Relaxed structures from a DFT study of W on Hf's site near the interface of amorphous HfO2 on monolayer WS2

They can include metastable forms and reference structures, such as a clean host or a free molecule. Learned potentials proposed many of the starting structures, and made any amorphous part.

A periodic cell (H8Hf45O96S32W17), relaxed in r2SCAN+rVV10:
198
Lattice="12.6808 0 0 0 10.9819 0 0 0 19.6542" pbc="T T T"
S 1.37 1.394 1.538
S 4.528 1.399 1.544
S 7.674 1.402 1.457
S 6.116 4.128 1.524
S 9.305 4.117 1.518
S 12.469 4.122 1.524
S 1.381 6.878 1.514
S 7.697 6.891 1.495
S 10.882 6.866 1.479
S 2.967 9.643 1.525
S 12.495 9.638 1.488
S 6.12 9.655 1.535
S 9.306 9.67 1.518
S 10.876 1.391 1.556
S 2.952 4.136 1.556
S 4.52 6.908 1.552
W 10.92 8.699 3.036
W 2.944 0.478 3.108
W 6.149 0.506 3.1
W 9.208 0.532 3.084
W 12.477 0.451 3.091
W 1.366 3.225 3.113
W 4.54 3.227 3.108
W 7.706 3.191 3.077
W 10.882 3.232 3.104
W 2.954 5.969 3.106
W 6.129 5.974 3.078
W 9.283 5.972 3.053
W 12.462 5.966 3.069
W 1.375 8.71 3.07
W 4.542 8.738 3.104
W 7.703 8.719 3.063
S 6.142 4.146 4.649
S 9.284 4.153 4.648
S 1.365 6.887 4.65
S 7.716 6.896 4.626
S 10.861 6.882 4.606
S 9.31 9.615 4.578
S 12.476 9.596 4.62
S 1.346 1.384 4.658
S 4.544 1.395 4.675
S 7.675 1.42 4.716
S 10.849 1.378 4.663
S 2.965 4.143 4.681
S 12.46 4.16 4.66
S 4.556 6.893 4.652
S 2.944 9.619 4.664
S 6.147 9.637 4.667
H 9.064 10.136 6.644
H 11.345 7.413 6.896
H 9.018 3.367 7.155
O 12.005 10.646 7.337
O 2.469 1.648 7.38
O 12.14 2.592 7.385
H 6.287 5.388 7.359
O 12.168 7.476 7.401
O 9.244 10.75 7.369
Hf 10.819 1.178 7.552
O 1.621 4.648 7.649
O 6.646 6.263 7.569
O 3.63 6.586 7.593
O 4.327 9.731 7.732
O 5.29 3.776 7.791
O 8.956 2.822 7.961
O 1.966 9.763 8.124
W 3.256 0.318 8.251
O 5.102 1.002 8.315
Hf 3.603 4.722 8.282
O 11.015 4.943 8.357
Hf 1.045 2.775 8.528
Hf 0.106 5.756 8.548
O 7.603 8.915 8.457
Hf 12.647 9.231 8.484
Hf 6.625 2.587 8.661
Hf 3.268 8.126 8.674
Hf 6.035 10.121 8.822
O 1.327 7.438 9.073
O 7.469 0.63 9.2
Hf 7.201 6.987 9.261
O 10.423 0.721 9.447
O 9.109 6.398 9.415
O 10.729 8.839 9.427
Hf 9.116 10.046 9.392
O 0.612 1.169 9.528
O 2.962 3.183 9.584
O 7.438 4.387 9.551
Hf 9.592 4.371 9.607
O 5.292 8.074 9.555
O 0.588 4.221 9.963
O 3.67 5.573 10.144
O 3.11 0.146 10.159
O 12.155 6.506 10.41
O 0.477 9.614 10.43
O 5.922 2.51 10.509
O 11.078 3.192 10.616
O 5.794 10.521 10.735
O 3.071 8.242 10.798
O 8.439 8.516 10.844
O 8.513 2.619 10.99
Hf 10.196 7.331 10.954
O 6.5 6.213 11.1
Hf 0.886 7.821 11.209
Hf 1.067 0.485 11.281
Hf 10.273 1.551 11.327
O 8.838 10.91 11.306
Hf 7.061 1.041 11.438
Hf 2.878 3.998 11.448
O 10.218 5.33 11.407
Hf 4.612 6.909 11.37
Hf 6.812 4.137 11.563
Hf 12.147 4.669 11.675
Hf 4.032 10.158 11.785
O 1.488 5.488 11.96
O 1.791 2.278 12.112
O 11.632 8.201 12.142
O 4.839 4.314 12.243
O 11.992 0.726 12.251
O 5.217 8.606 12.48
O 2.138 10.246 12.512
Hf 8.247 9.281 12.762
O 4.598 0.611 12.95
O 6.824 2.434 13.032
O 8.161 4.666 13.034
O 9.262 7.38 12.999
O 1.497 7.893 13.066
O 3.745 6.569 13.2
O 7.14 10.872 13.199
O 9.77 1.687 13.308
O 12.29 3.563 13.377
O 9.942 9.81 13.523
O 2.755 4.042 13.669
O 12.178 6.13 13.664
Hf 1.766 6.078 14.03
Hf 11.041 7.93 14.085
Hf 11.135 0.353 14.187
Hf 1.314 2.595 14.168
O 5.999 5.976 14.198
Hf 8.506 3.01 14.302
Hf 8.04 6.281 14.401
Hf 5.045 7.802 14.367
O 7.185 8.313 14.402
Hf 1.603 9.456 14.404
Hf 5.872 0.88 14.451
Hf 4.614 4.495 14.467
O 12.238 9.585 14.558
O 1.7 0.547 14.677
O 3.539 9.09 14.881
O 4.749 2.499 15.107
O 9.98 6.166 15.145
Hf 11.54 4.773 15.202
O 0.918 4.555 15.341
O 12.417 1.755 15.365
O 1.347 7.535 15.406
O 7.487 1.779 15.541
O 10.16 3.265 15.474
O 7.784 4.528 15.511
O 3.388 5.791 15.515
O 5.693 10.262 15.645
O 10.136 0.543 15.843
O 9.912 8.711 15.896
O 2.244 2.598 16.12
O 11.964 6.555 16.42
O 5.233 7.782 16.391
O 7.844 6.924 16.482
O 5.271 4.499 16.585
Hf 7.074 8.882 16.63
Hf 1.261 0.722 16.735
O 1.622 9.673 16.665
Hf 3.88 9.508 16.885
Hf 11.197 2.088 17.069
Hf 4.217 2.47 17.092
Hf 10.148 7.112 17.133
O 11.806 4.09 17.178
O 8.057 10.523 17.167
O 3.327 0.534 17.298
Hf 1.21 3.986 17.318
Hf 7.192 5.066 17.344
Hf 0.805 7.732 17.278
O 12.047 0.12 17.413
Hf 10.231 10.181 17.396
Hf 7.724 1.548 17.527
Hf 3.786 5.987 17.478
O 3.044 7.911 17.822
O 5.777 1.575 17.899
O 1.603 5.925 17.87
O 0.526 2.211 18.024
O 11.576 8.46 17.958
O 7.829 3.431 18.131
O 3.234 3.998 18.06
O 9.729 1.263 18.218
O 9.144 5.658 18.239
O 5.638 9.437 18.154
O 8.913 8.508 18.266
O 5.658 6.043 18.525
H 5.833 10.272 18.603
H 9.512 4.907 18.721
H 5.812 6.726 19.19
H 8.798 8.374 19.214

A periodic cell (H8Hf45O96S32W17, charge +1, net moment 1 μB), relaxed in r2SCAN+rVV10:
198
Lattice="12.6808 0 0 0 10.9819 0 0 0 19.6542" pbc="T T T"
S 7.721 1.449 1.5
S 1.401 1.45 1.522
S 4.554 1.454 1.527
S 10.917 1.455 1.524
S 2.98 4.193 1.546
S 6.139 4.188 1.514
S 9.331 4.171 1.51
S 12.503 4.18 1.512
S 1.408 6.933 1.506
S 7.721 6.933 1.488
S 10.913 6.919 1.472
S 4.545 6.956 1.543
S 2.993 9.698 1.514
S 6.138 9.698 1.529
S 9.326 9.708 1.493
S 12.515 9.694 1.475
W 9.316 6.02 3.044
W 10.926 8.76 3.022
W 2.976 0.536 3.093
W 6.147 0.539 3.087
W 9.313 0.541 3.063
W 12.496 0.521 3.076
W 1.394 3.276 3.099
W 4.568 3.279 3.097
W 7.732 3.278 3.066
W 10.915 3.282 3.09
W 2.98 6.026 3.099
W 6.149 6.026 3.073
W 12.497 6.02 3.06
W 1.402 8.766 3.059
W 4.565 8.779 3.095
W 7.731 8.764 3.052
S 1.374 1.437 4.643
S 10.889 1.433 4.646
S 7.734 1.455 4.641
S 6.163 4.203 4.641
S 9.315 4.205 4.632
S 12.491 4.212 4.65
S 1.389 6.944 4.641
S 7.744 6.942 4.618
S 10.893 6.939 4.59
S 2.968 9.681 4.65
S 9.336 9.655 4.571
S 12.493 9.655 4.603
S 4.565 1.448 4.661
S 2.989 4.194 4.67
S 4.578 6.943 4.652
S 6.168 9.683 4.65
H 9.1 10.127 6.672
H 11.271 7.39 6.983
H 9.043 3.359 7.181
O 11.973 10.614 7.328
O 2.467 1.624 7.357
O 12.149 2.571 7.361
H 6.292 5.365 7.387
O 12.137 7.454 7.406
O 9.224 10.777 7.375
Hf 10.825 1.168 7.608
O 1.618 4.634 7.643
O 6.655 6.247 7.563
O 3.624 6.573 7.583
O 4.317 9.713 7.732
O 5.288 3.758 7.783
O 8.968 2.79 7.966
O 1.946 9.732 8.115
W 3.24 0.296 8.245
O 5.112 0.983 8.307
Hf 3.601 4.71 8.281
O 10.999 4.923 8.354
Hf 1.048 2.761 8.523
O 7.594 8.91 8.456
Hf 12.632 9.21 8.489
Hf 0.095 5.733 8.554
Hf 6.606 2.566 8.689
Hf 3.253 8.109 8.675
Hf 6.019 10.107 8.837
O 1.313 7.416 9.068
O 7.462 0.62 9.214
Hf 7.193 6.98 9.263
O 9.098 6.383 9.42
O 10.709 8.819 9.426
Hf 9.102 10.033 9.409
O 10.433 0.688 9.482
O 0.606 1.145 9.509
O 2.954 3.163 9.575
O 7.43 4.363 9.556
Hf 9.582 4.357 9.617
O 5.282 8.061 9.556
O 0.572 4.197 9.954
O 3.664 5.553 10.141
O 3.1 0.112 10.153
O 12.145 6.486 10.413
O 0.46 9.595 10.431
O 5.904 2.499 10.525
O 11.066 3.171 10.62
O 5.787 10.503 10.748
O 3.057 8.22 10.797
O 8.426 8.502 10.847
O 8.498 2.603 11.007
Hf 10.185 7.314 10.96
O 6.491 6.199 11.099
Hf 0.876 7.802 11.21
Hf 1.052 0.466 11.275
O 8.825 10.896 11.32
Hf 10.259 1.539 11.353
Hf 2.874 3.974 11.45
O 10.21 5.311 11.411
Hf 4.601 6.892 11.37
Hf 7.045 1.027 11.457
Hf 6.805 4.127 11.572
Hf 12.139 4.648 11.678
Hf 4.021 10.14 11.791
O 1.482 5.461 11.957
O 1.779 2.26 12.107
O 11.621 8.183 12.146
O 4.83 4.3 12.248
O 11.985 0.709 12.263
O 5.201 8.587 12.485
O 2.124 10.233 12.51
Hf 8.238 9.265 12.77
O 4.592 0.6 12.947
O 6.809 2.424 13.045
O 8.154 4.652 13.041
O 9.25 7.364 13.003
O 1.487 7.874 13.066
O 3.733 6.549 13.199
O 7.133 10.857 13.213
O 9.761 1.667 13.328
O 12.278 3.54 13.38
O 9.935 9.791 13.532
O 2.748 4.017 13.67
O 12.169 6.108 13.658
Hf 1.759 6.057 14.028
Hf 11.035 7.91 14.087
Hf 11.129 0.33 14.2
Hf 1.305 2.573 14.169
O 5.988 5.953 14.203
Hf 8.498 2.998 14.307
Hf 8.028 6.266 14.406
Hf 5.029 7.776 14.368
O 7.17 8.298 14.406
Hf 1.596 9.438 14.403
Hf 5.858 0.865 14.457
Hf 4.606 4.469 14.468
O 12.23 9.561 14.573
O 1.691 0.529 14.682
O 3.535 9.081 14.879
O 4.739 2.48 15.122
O 9.969 6.148 15.145
Hf 11.532 4.755 15.199
O 0.909 4.536 15.341
O 12.409 1.737 15.375
O 1.356 7.515 15.405
O 7.477 1.764 15.542
O 10.15 3.249 15.486
O 7.775 4.512 15.521
O 3.383 5.769 15.514
O 5.686 10.258 15.662
O 10.126 0.527 15.858
O 9.888 8.701 15.907
O 2.237 2.579 16.127
O 11.956 6.553 16.399
O 5.225 7.77 16.393
O 7.83 6.909 16.487
O 5.262 4.478 16.603
Hf 7.067 8.872 16.622
Hf 1.252 0.704 16.741
O 1.616 9.655 16.668
Hf 3.872 9.49 16.886
Hf 11.189 2.075 17.075
Hf 4.21 2.448 17.105
Hf 10.138 7.095 17.126
O 11.797 4.081 17.184
O 8.047 10.509 17.2
O 3.318 0.517 17.314
Hf 1.201 3.97 17.317
Hf 7.176 5.052 17.346
Hf 0.797 7.716 17.271
O 12.037 0.104 17.429
Hf 10.223 10.163 17.407
Hf 7.722 1.541 17.517
Hf 3.775 5.968 17.476
O 3.04 7.893 17.832
O 5.777 1.556 17.921
O 1.591 5.909 17.873
O 0.516 2.199 18.035
O 11.568 8.437 17.965
O 3.224 3.979 18.072
O 9.719 1.258 18.235
O 7.811 3.421 18.155
O 9.137 5.646 18.248
O 5.632 9.419 18.163
O 8.907 8.483 18.278
O 5.646 6.056 18.534
H 5.829 10.28 18.562
H 9.513 4.862 18.668
H 5.806 6.842 19.071
H 8.769 8.277 19.209

A periodic cell (H8Hf45O96S32W17, charge +1, net moment 1 μB), relaxed in r2SCAN+rVV10:
198
Lattice="12.6808 0 0 0 10.9819 0 0 0 19.6542" pbc="T T T"
S 1.438 1.476 1.526
S 4.584 1.483 1.529
S 7.75 1.476 1.491
S 10.955 1.48 1.516
S 3.013 4.22 1.549
S 6.169 4.217 1.512
S 9.365 4.2 1.503
S 12.542 4.207 1.511
S 10.95 6.946 1.467
S 1.444 6.962 1.508
S 4.577 6.982 1.545
S 7.753 6.96 1.486
S 3.028 9.726 1.514
S 6.173 9.727 1.527
S 9.363 9.73 1.485
S 12.555 9.72 1.477
W 9.345 0.566 3.05
W 9.352 6.05 3.038
W 7.767 8.792 3.048
W 10.962 8.786 3.018
W 12.531 0.546 3.076
W 3.013 0.561 3.098
W 6.179 0.568 3.084
W 1.429 3.3 3.103
W 4.602 3.306 3.099
W 7.766 3.306 3.058
W 10.948 3.309 3.08
W 12.531 6.048 3.059
W 3.012 6.053 3.102
W 6.183 6.053 3.072
W 1.441 8.794 3.065
W 4.599 8.807 3.093
S 7.77 1.483 4.63
S 10.914 1.462 4.629
S 6.2 4.229 4.64
S 9.35 4.233 4.625
S 12.521 4.238 4.646
S 1.419 6.972 4.647
S 7.782 6.971 4.614
S 10.928 6.967 4.589
S 6.202 9.712 4.648
S 9.374 9.685 4.566
S 12.53 9.68 4.603
S 1.41 1.458 4.651
S 4.601 1.475 4.663
S 3.023 4.222 4.673
S 4.612 6.97 4.652
S 3.01 9.708 4.654
H 8.92 10.126 6.686
H 8.984 3.456 7.188
O 2.563 1.899 7.335
H 11.055 7.213 7.289
O 11.798 10.67 7.253
O 12.013 2.56 7.369
H 6.302 5.453 7.386
O 9.056 10.799 7.364
Hf 10.629 1.193 7.543
O 6.723 6.312 7.548
O 11.992 7.372 7.464
O 1.643 9.176 7.48
O 1.628 4.678 7.671
O 3.673 6.644 7.666
O 5.333 3.887 7.842
O 8.889 2.841 7.938
O 5.221 1.196 8.274
Hf 3.616 4.795 8.296
Hf 12.558 9.232 8.294
O 3.919 10.168 8.318
Hf 0.938 2.84 8.394
O 11.012 4.918 8.434
O 7.502 8.977 8.487
Hf 0.1 5.771 8.646
Hf 3.039 8.274 8.558
W 3.361 1.096 8.734
Hf 6.699 2.695 8.704
Hf 5.898 10.185 8.899
O 1.312 7.341 9.217
O 7.424 0.651 9.279
O 1.077 1.11 9.316
Hf 7.168 7.035 9.281
O 10.401 0.721 9.442
O 9.092 6.418 9.447
O 10.622 8.809 9.422
Hf 9.038 10.037 9.417
O 5.276 8.13 9.514
O 3.078 3.003 9.587
O 7.446 4.451 9.607
Hf 9.584 4.394 9.697
O 0.604 4.162 9.951
O 3.639 5.457 10.213
O 0.455 9.707 10.222
O 3.154 0.472 10.532
O 5.938 2.554 10.53
O 12.146 6.5 10.511
O 11.101 3.165 10.646
O 3.018 8.394 10.718
O 5.682 10.603 10.803
O 8.366 8.509 10.867
O 8.516 2.641 10.977
Hf 10.167 7.337 10.969
O 6.383 6.218 11.091
Hf 1.056 0.507 11.219
Hf 4.52 7.039 11.231
Hf 0.808 7.977 11.189
Hf 10.253 1.541 11.343
O 8.823 10.903 11.332
Hf 7.065 1.061 11.445
O 10.211 5.321 11.436
Hf 2.914 3.921 11.528
Hf 6.775 4.172 11.613
Hf 12.162 4.643 11.715
Hf 3.973 10.196 11.948
O 1.477 5.328 12.017
O 1.698 2.287 12.125
O 11.598 8.295 12.136
O 11.967 0.712 12.218
O 4.842 4.134 12.342
O 5.172 8.593 12.488
O 1.96 10.19 12.46
Hf 8.202 9.265 12.784
O 9.245 7.373 13.006
O 1.491 7.841 13.028
O 6.837 2.409 13.062
O 8.165 4.656 13.052
O 3.721 6.512 13.066
O 4.447 0.605 13.165
O 7.056 10.841 13.178
O 9.749 1.675 13.316
O 12.238 3.54 13.428
O 12.144 6.121 13.639
O 9.89 9.808 13.559
O 2.768 3.97 13.716
Hf 1.776 6.044 13.998
Hf 11.014 7.918 14.088
Hf 11.112 0.336 14.184
Hf 1.281 2.562 14.187
O 5.994 5.901 14.175
Hf 8.504 3.004 14.328
Hf 4.97 7.677 14.324
Hf 8.02 6.268 14.417
O 7.132 8.281 14.395
Hf 1.559 9.414 14.399
Hf 5.885 0.864 14.501
Hf 4.63 4.413 14.485
O 12.204 9.564 14.57
O 1.669 0.509 14.675
O 3.531 9.082 14.809
O 9.96 6.142 15.149
O 4.774 2.467 15.191
Hf 11.533 4.758 15.197
O 0.92 4.544 15.342
O 12.401 1.726 15.386
O 3.447 5.852 15.441
O 1.333 7.507 15.378
O 10.153 3.247 15.498
O 7.766 4.512 15.535
O 7.501 1.766 15.577
O 5.678 10.285 15.715
O 10.133 0.519 15.854
O 9.894 8.684 15.9
O 2.228 2.56 16.134
O 5.203 7.768 16.348
O 11.955 6.543 16.401
O 7.816 6.909 16.49
O 5.255 4.497 16.616
Hf 7.042 8.863 16.612
O 1.614 9.642 16.639
Hf 1.242 0.69 16.739
Hf 3.869 9.485 16.843
Hf 11.187 2.07 17.081
Hf 4.199 2.42 17.143
Hf 10.141 7.087 17.13
O 11.799 4.075 17.185
O 8.04 10.493 17.191
O 3.308 0.499 17.321
Hf 1.197 3.96 17.319
Hf 0.796 7.708 17.257
O 12.035 0.093 17.435
Hf 7.169 5.053 17.36
Hf 3.781 5.978 17.444
Hf 10.219 10.153 17.402
Hf 7.716 1.527 17.554
O 1.602 5.907 17.844
O 3.037 7.895 17.802
O 5.771 1.551 17.965
O 0.51 2.188 18.038
O 11.576 8.431 17.958
O 3.22 3.984 18.059
O 9.716 1.241 18.239
O 7.805 3.417 18.161
O 9.133 5.643 18.249
O 5.614 9.356 18.165
O 8.921 8.479 18.28
O 5.634 6.091 18.524
H 5.814 10.196 18.604
H 9.507 4.862 18.675
H 5.782 6.899 19.033
H 8.792 8.273 19.212

A periodic cell (H8Hf45O96S32W17, charge +2), relaxed in r2SCAN+rVV10:
198
Lattice="12.6808 0 0 0 10.9819 0 0 0 19.6542" pbc="T T T"
S 1.458 1.528 1.519
S 4.611 1.532 1.525
S 7.775 1.525 1.497
S 10.975 1.53 1.521
S 9.389 4.241 1.513
S 3.039 4.271 1.548
S 6.197 4.26 1.517
S 12.558 4.252 1.513
S 1.465 7.006 1.505
S 4.601 7.034 1.543
S 7.777 7.002 1.485
S 10.969 6.987 1.468
S 3.05 9.775 1.509
S 6.195 9.777 1.521
S 9.384 9.78 1.478
S 12.575 9.77 1.469
W 9.372 6.093 3.042
W 7.788 8.838 3.042
W 10.983 8.834 3.011
W 3.033 0.613 3.089
W 6.203 0.614 3.084
W 9.369 0.613 3.054
W 12.554 0.595 3.072
W 1.452 3.352 3.098
W 4.626 3.354 3.097
W 7.79 3.351 3.069
W 10.972 3.353 3.092
W 3.038 6.102 3.101
W 6.206 6.101 3.072
W 12.554 6.093 3.059
W 1.46 8.841 3.055
W 4.623 8.858 3.091
S 1.434 1.514 4.641
S 7.792 1.525 4.638
S 10.942 1.497 4.645
S 6.22 4.279 4.641
S 9.373 4.278 4.635
S 1.445 7.02 4.639
S 4.636 7.024 4.649
S 7.801 7.02 4.614
S 10.948 7.016 4.583
S 9.393 9.727 4.556
S 12.55 9.727 4.595
S 3.026 9.759 4.645
S 6.227 9.758 4.645
S 4.62 1.522 4.659
S 3.047 4.27 4.671
S 12.547 4.285 4.651
H 9.054 10.137 6.649
H 11.302 7.292 6.96
H 9.05 3.37 7.18
H 6.321 5.366 7.272
O 2.377 1.454 7.449
O 12.158 2.541 7.391
O 12.143 7.379 7.431
O 12.011 10.574 7.363
O 9.23 10.753 7.372
O 6.688 6.22 7.535
O 3.66 6.459 7.51
Hf 10.851 1.12 7.595
O 1.631 4.561 7.673
O 5.341 3.647 7.77
O 4.278 9.542 7.776
O 8.96 2.822 7.981
O 1.98 9.669 8.077
O 4.918 0.79 8.223
Hf 3.635 4.612 8.243
W 3.185 0.147 8.337
O 11.053 4.862 8.39
O 7.601 8.852 8.448
Hf 12.591 9.135 8.513
Hf 1.04 2.706 8.568
Hf 0.133 5.688 8.579
Hf 6.745 2.633 8.712
Hf 3.301 7.92 8.696
Hf 5.995 9.984 8.806
O 7.352 0.594 9.142
O 1.33 7.375 9.071
Hf 7.209 6.898 9.262
O 9.145 6.377 9.401
O 10.706 8.824 9.422
Hf 9.074 10.017 9.394
O 10.387 0.684 9.467
O 0.553 1.115 9.566
O 2.982 3.108 9.563
O 7.436 4.42 9.556
Hf 9.611 4.361 9.633
O 5.308 7.949 9.557
O 0.648 4.154 10.048
O 3.616 5.581 10.052
O 3.05 0.114 10.154
O 12.145 6.469 10.412
O 0.5 9.557 10.412
O 5.874 2.511 10.476
O 11.05 3.164 10.657
O 5.7 10.457 10.693
O 3.083 8.172 10.83
O 8.429 8.486 10.841
O 8.431 2.577 10.924
Hf 10.184 7.312 10.973
O 6.524 6.18 11.131
Hf 0.893 7.762 11.232
Hf 0.972 0.443 11.336
Hf 10.189 1.528 11.339
O 8.736 10.896 11.282
Hf 6.937 0.996 11.438
Hf 2.76 3.968 11.402
O 10.199 5.313 11.43
Hf 4.605 6.764 11.424
Hf 6.774 4.116 11.585
Hf 12.118 4.651 11.723
Hf 4.014 10.043 11.83
O 1.463 5.516 11.966
O 1.739 2.24 12.105
O 11.624 8.178 12.142
O 4.767 4.42 12.158
O 11.907 0.679 12.257
O 5.224 8.527 12.473
O 2.115 10.22 12.51
Hf 8.205 9.252 12.764
O 4.625 0.573 12.882
O 6.759 2.43 13.014
O 8.137 4.633 13.034
O 9.24 7.358 13.002
O 1.461 7.877 13.093
O 7.106 10.851 13.203
O 9.708 1.665 13.307
O 3.706 6.558 13.264
O 12.261 3.528 13.395
O 9.902 9.789 13.514
O 2.723 4.011 13.636
O 12.142 6.094 13.662
Hf 1.734 6.057 14.056
Hf 11.012 7.913 14.089
Hf 11.079 0.332 14.211
Hf 1.289 2.569 14.187
O 5.967 5.945 14.19
Hf 8.467 2.992 14.311
Hf 8.014 6.258 14.408
Hf 5.03 7.784 14.388
O 7.163 8.288 14.413
Hf 1.567 9.434 14.425
Hf 5.829 0.852 14.46
Hf 4.565 4.482 14.477
O 12.199 9.575 14.561
O 1.674 0.527 14.678
O 3.518 9.082 14.865
O 4.699 2.47 15.096
O 9.95 6.145 15.149
Hf 11.505 4.745 15.217
O 0.885 4.523 15.349
O 12.382 1.724 15.376
O 1.322 7.512 15.425
O 7.438 1.748 15.524
O 10.121 3.238 15.479
O 7.749 4.507 15.515
O 3.328 5.721 15.546
O 5.662 10.229 15.641
O 10.082 0.528 15.865
O 9.888 8.694 15.903
O 2.212 2.573 16.131
O 11.936 6.531 16.425
O 5.196 7.751 16.405
O 7.809 6.899 16.486
O 5.236 4.465 16.588
Hf 7.043 8.858 16.644
Hf 1.228 0.697 16.746
O 1.592 9.648 16.67
Hf 3.843 9.479 16.89
Hf 11.164 2.061 17.085
Hf 4.189 2.442 17.097
Hf 10.117 7.089 17.133
O 11.771 4.062 17.19
O 8.023 10.498 17.185
O 3.299 0.507 17.302
Hf 1.176 3.959 17.332
Hf 7.157 5.041 17.348
Hf 0.771 7.703 17.298
O 12.011 0.092 17.42
Hf 10.198 10.154 17.419
Hf 7.704 1.527 17.507
Hf 3.746 5.951 17.498
O 3.009 7.882 17.833
O 5.76 1.544 17.899
O 1.565 5.895 17.898
O 0.492 2.183 18.038
O 11.543 8.431 17.977
O 7.804 3.406 18.135
O 3.202 3.96 18.079
O 9.696 1.234 18.243
O 9.11 5.64 18.246
O 5.599 9.428 18.16
O 8.874 8.48 18.276
O 5.622 6.016 18.537
H 5.789 10.293 18.556
H 9.487 4.869 18.688
H 5.777 6.744 19.151
H 8.733 8.262 19.204

A periodic cell (H8Hf45O96S32W17, charge +2), relaxed in r2SCAN+rVV10:
198
Lattice="12.6808 0 0 0 10.9819 0 0 0 19.6542" pbc="T T T"
S 1.459 1.415 1.528
S 4.594 1.423 1.537
S 7.751 1.416 1.481
S 10.971 1.417 1.498
S 9.37 4.138 1.49
S 12.561 4.144 1.505
S 6.171 4.156 1.517
S 1.461 6.901 1.519
S 7.756 6.897 1.482
S 10.964 6.88 1.459
S 3.041 9.664 1.525
S 6.175 9.661 1.529
S 9.372 9.657 1.473
S 12.575 9.658 1.471
S 3.026 4.159 1.563
S 4.583 6.921 1.559
W 9.353 0.501 3.025
W 9.359 5.986 3.026
W 7.776 8.728 3.044
W 10.978 8.723 3.007
W 3.023 0.499 3.108
W 6.191 0.504 3.085
W 12.549 0.487 3.067
W 1.441 3.236 3.107
W 4.612 3.244 3.111
W 7.775 3.245 3.053
W 10.958 3.249 3.064
W 3.023 5.988 3.118
W 6.194 5.99 3.081
W 12.543 5.982 3.056
W 1.452 8.734 3.07
W 4.609 8.747 3.107
S 9.39 9.625 4.547
S 7.791 1.421 4.62
S 10.918 1.396 4.595
S 6.215 4.166 4.649
S 9.363 4.17 4.611
S 12.526 4.17 4.642
S 7.797 6.909 4.611
S 10.932 6.898 4.575
S 12.537 9.631 4.596
S 1.422 1.399 4.666
S 4.615 1.412 4.67
S 3.025 4.155 4.687
S 1.424 6.906 4.652
S 4.624 6.911 4.663
S 3.016 9.646 4.667
S 6.219 9.652 4.655
H 8.74 9.979 6.646
H 11.176 7.997 6.83
H 8.998 3.563 7.083
H 5.859 6.059 7.238
O 12.041 7.883 7.242
O 11.796 2.514 7.279
O 8.937 10.65 7.309
O 11.75 10.691 7.254
Hf 10.474 1.132 7.386
O 3.755 6.043 7.521
O 6.753 6.289 7.529
O 2.173 2.516 7.645
O 5.228 3.498 7.822
O 4.323 9.082 7.757
O 8.91 3.001 7.874
O 1.803 10.617 7.917
O 4.371 0.758 8.064
O 1.334 4.834 8.065
Hf 3.432 4.241 8.316
Hf 0.022 6.258 8.329
O 11.362 4.812 8.489
Hf 0.049 9.53 8.457
Hf 5.784 10.177 8.499
W 2.704 1.028 8.649
O 7.374 8.928 8.555
Hf 6.813 2.848 8.7
Hf 0.216 3.17 8.749
Hf 3.513 7.59 8.671
O 1.408 7.809 8.721
O 7.086 0.817 8.937
O 10.199 0.757 9.319
O 9.286 6.443 9.293
Hf 7.231 6.874 9.322
O 10.695 8.971 9.437
Hf 8.962 10.01 9.365
O 0.77 1.359 9.549
O 7.475 4.629 9.581
Hf 9.677 4.435 9.654
O 5.282 7.437 9.681
O 3.217 2.746 9.859
O 3.544 5.361 10.128
O 2.947 0.162 10.328
O 12.341 6.606 10.265
O 11.235 3.114 10.389
O 0.52 9.688 10.409
O 5.541 10.343 10.44
O 5.999 2.634 10.51
O 0.902 3.926 10.575
O 8.662 2.92 10.833
O 3.093 8.093 10.824
O 8.467 8.491 10.826
Hf 10.262 7.42 10.898
O 8.539 0.044 11.145
Hf 10.149 1.591 11.213
Hf 1.009 7.882 11.248
O 10.361 5.38 11.348
Hf 1.04 0.52 11.375
Hf 6.61 0.907 11.397
O 6.675 6.205 11.351
Hf 2.74 3.883 11.494
Hf 4.675 6.582 11.487
Hf 6.912 4.154 11.645
Hf 3.941 9.959 11.728
Hf 12.26 4.776 11.846
O 11.878 0.748 12.141
O 1.494 5.694 12.056
O 11.697 8.169 12.11
O 1.875 2.109 12.34
O 4.885 4.478 12.271
O 5.229 8.506 12.437
O 4.832 0.567 12.628
O 2.111 10.213 12.562
Hf 8.21 9.265 12.748
O 6.856 2.416 12.972
O 9.3 7.385 12.984
O 8.282 4.643 13.085
O 1.451 7.932 13.148
O 9.73 1.726 13.21
O 7.134 10.848 13.197
O 12.324 3.551 13.402
O 3.74 6.578 13.378
O 9.928 9.847 13.404
O 2.729 4.073 13.663
O 12.161 6.12 13.718
Hf 11.094 0.406 14.12
Hf 1.764 6.11 14.112
Hf 11.032 7.96 14.053
Hf 1.347 2.578 14.274
Hf 8.513 2.982 14.31
O 6.012 6.005 14.279
Hf 5.863 0.877 14.428
Hf 8.065 6.278 14.409
Hf 5.08 7.863 14.378
O 7.23 8.323 14.409
Hf 4.589 4.55 14.502
Hf 1.567 9.465 14.493
O 12.206 9.655 14.491
O 1.758 0.529 14.772
O 3.515 9.068 14.909
O 4.698 2.473 15.056
O 10.001 6.184 15.169
Hf 11.532 4.766 15.277
O 12.422 1.724 15.368
O 0.904 4.54 15.403
O 7.43 1.754 15.511
O 10.166 3.235 15.474
O 7.795 4.517 15.516
O 1.253 7.544 15.48
O 3.315 5.708 15.633
O 5.67 10.241 15.573
O 10.121 0.547 15.8
O 9.973 8.707 15.852
O 2.253 2.592 16.193
O 5.234 7.795 16.419
O 7.854 6.923 16.485
O 5.272 4.443 16.606
O 11.958 6.454 16.581
Hf 7.063 8.874 16.636
O 1.603 9.648 16.744
Hf 1.276 0.699 16.808
Hf 3.859 9.472 16.92
Hf 11.197 2.049 17.073
Hf 4.229 2.458 17.095
Hf 10.137 7.111 17.138
O 8.054 10.523 17.101
O 11.791 4.025 17.226
O 3.338 0.511 17.338
Hf 7.199 5.05 17.339
O 12.03 0.104 17.417
Hf 1.199 3.969 17.384
Hf 0.78 7.694 17.37
Hf 10.224 10.172 17.357
Hf 7.724 1.536 17.497
Hf 3.768 5.941 17.555
O 5.789 1.535 17.911
O 3.039 7.876 17.872
O 1.6 5.889 17.983
O 11.55 8.466 17.98
O 0.526 2.18 18.076
O 7.836 3.412 18.126
O 3.246 3.952 18.122
O 5.633 9.52 18.14
O 9.711 1.225 18.21
O 9.145 5.649 18.245
O 8.879 8.523 18.237
O 5.675 6.025 18.538
H 5.79 10.42 18.471
H 9.534 4.879 18.677
H 5.848 6.737 19.165
H 8.764 8.387 19.184
